Computed values

formula	symmetry	system	functional	remark	result
cubic TaMoRe2	Fm-3m	-	DFT (r2SCAN)	-	formation enthalpy -0.18 eV per atom
Sr2Te5Cl2	Cmcm	-	DFT (r2SCAN)	-	variation of reflectance R with polarisation at 633 nm 76 points
Ti5WO13	P21/c	-	hybrid DFT (HSE06)	-	formation enthalpy -2.94 eV per atom
K2NaGaSb2	Ibam	-	MPB, on r2SCAN+rVV10 with the gap of HSE06	the shortest wavelength that was tried	shortest wavelength with anomalous dispersion in a waveguide 1262 nm
rhombohedral Ca4YScN4	R3m	-	DFT (r2SCAN)	-	mass per unit volume 2.88 g/cm3; energy relative to competing phases 150 meV per atom; atomization energy per atom 4.78 eV per atom; Fermi-level density of states 0.16 per eV per atom
orthorhombic CaC7	Cmmm	-	DFT (r2SCAN)	-	mass per unit volume 2.45 g/cm3; energy relative to competing phases 41 meV per atom; atomization energy per atom 6.97 eV per atom; Fermi-level density of states 0.22 per eV per atom
cubic Ac2Sn2O7	Fd-3m	-	hybrid DFT (HSE06)	-	theoretical energy band gap 3.91 eV
monoclinic Mg2HgTe3	Cc	-	r2SCAN+rVV10	-	mass per unit volume 5.17 g/cm3; energy relative to competing phases 12 meV per atom; atomization energy per atom 2.71 eV per atom
monoclinic ordered ZnIn0.5Ga0.5AsS	Pm	-	hybrid DFT (HSE06)	-	theoretical direct gap Eg^dir 1.37 eV
orthorhombic Hg2GeTe4	P2_12_12_1	-	G0W0 from r2SCAN (with r2SCAN's spin-orbit coupling added)	-	theoretical Eg^dir (G0W0+SOC) 0.58 eV; theoretical offset of the smallest direct gap above the band gap in G0W0 with SOC 0.00 eV
monoclinic Rb5SnP3	P2_1/c	temperature: 300	Boltzmann equation in r2SCAN+rVV10	-	direction-averaged lattice contribution to the thermal conductivity at room temperature from Boltzmann transport theory at the r2SCAN level 0.36 W/mK; κ_lat along the lowest-conductivity axis (T = 300 K, BTE, r²SCAN) 0.32 W/mK; κL anisotropy (max/min) at room temperature from the r²SCAN phonon BTE 1.20; r2SCAN+vdW average phonon linewidth-to-frequency ratio at room temperature 4.7 %; relative coherence contribution to the lattice thermal conductivity at room temperature (dispersion-corrected r2SCAN) 49 %
orthorhombic Ca9Pd	Cmcm	-	r2SCAN, from the optical spectrum	-	ωp,intra 2.73 eV